{"compound": "tetragonal FeCoMnNi (110) surface", "space_group": "#99", "system": "6.1 Å film", "method": "CHGNet 0.3.0 (machine-learned potential)", "surface energy [J/m2]": 1.24}
{"compound": "hcp Sc (0001) surface", "system": "12.7 Å film", "method": "PET-OMAD-S (machine-learned potential)", "surface energy [J/m2]": 1.16}
{"compound": "Zn", "space_group": "Fm-3m", "system": "(001) surface, 9.6 Å film", "method": "PET-OMat-S (machine-learned potential)", "surface energy [J/m2]": 0.79, "observed": "Zn (P63/mmc): mean surface energy = 0.83 J/m² (solid-vapor, at the melting point)"}
{"compound": "ZnTe", "space_group": "F-43m", "system": "(110) surface, 6.4 Å film", "method": "Stillinger-Weber (force field)", "surface energy [J/m2]": 0.72, "observed": "surface energy = 0.56 J/m² ((110) face, fracture energy, fracture experiments)"}
{"compound": "monoclinic NbVAs4 (010) surface", "space_group": "#8", "system": "10.1 Å film", "method": "PET-OMat-S (machine-learned potential)", "surface energy [J/m2]": 1.36}
{"compound": "rhombohedral GaAlNP (11-20) surface", "space_group": "#160", "system": "8.7 Å film", "method": "PBE+D4", "remark": "doubtful: it includes the strain energy of another functional's geometry", "surface energy [J/m2]": 0.64}
{"compound": "trigonal Cu2InGaO4 (10-10) surface", "space_group": "#164", "system": "13.6 Å film", "method": "rSCAN", "remark": "doubtful: it includes the strain energy of another functional's geometry", "surface energy [J/m2]": 0.69}
{"compound": "fcc Ni (001) surface", "system": "5.2 Å film", "method": "GGA-PBEsol", "surface energy [J/m2]": 2.68, "observed": "Ni (Fm-3m): mean surface energy = 2.28 J/m² (crystal-vapor)"}